compound, symmetry, case, theory, result
Sc3AuGa2AlGe2, Amm2, -, DFT-PBEsol, DOS within ~0.2 eV of EF 0.479 states/eV per atom; Hill-averaged shear modulus GH 37.01 GPa; E_VRH 98.64 GPa; VRH Poisson's ratio 0.332; polycrystalline longitudinal sound velocity 4.675 km/s; vt (polycrystal) 2.342 km/s
Ru2Si, Fm-3m, at a pressure of 12 GPa, DFT (LDA), DOS within ~0.2 eV of EF 0.989 states/eV per atom; average Fermi velocity 5.412 10⁵ m/s
RuIr2Ag, P3m1, -, MS2, DOS within ~0.2 eV of EF 1.156 states/eV per atom; average Fermi velocity 3.394 10⁵ m/s
Eu4SSe2Te, Cmmm, -, LDA+U, DOS within ~0.2 eV of EF 0.039 states/eV per atom; spin polarization ratio near the Fermi energy 99.17 %; highest spin magnetic moment among all atomic sites 6.737 μ_B